Simulation summary

Task: estimate the r²SCAN result for N at the Σ7 (321)[-111] symmetric tilt grain boundary in fcc Ir (interstitial, 1.21 solute atoms per nm²).
Answer: shortest nitrogen-iridium distance 1.99 angstrom, N solute Bader net charge -0.96 e and GB expansion along the plane normal, referenced to the clean GB 0.08 angstrom